Calculated properties

HSE06 hybrid DFT run on alpha-Al₂O₃, Al-site Pd, charge 0, spin 1/2, about C1 symmetry, nucleus: O with 3 Al at 1.83 to 1.97 Å and 1 Pd at 1.98 Å, 1.98 Å from the atom with the most spin finished: Np↑ − Np↓ in the atom's PAW sphere = 0.012 electrons
optB88-vdW//rev-vdW-DF2 run on Al(CH₃)₂Cl* → Al(CH₃)Cl* + CH₃* on Al/Sc-terminated Al₃Sc(111) with 10.3 Sc/nm² preadsorbed, in-plane cell area 1.16 nm² (remark: the same calculation in rev-vdW-DF2 missed its lab check on clean surfaces' barriers; the barrier may be too high, as the path starts above the reactants' lowest state; the clean surface's value is doubtful) finished: TS energy shift, covered minus clean surface, gas-referenced = -1.36 eV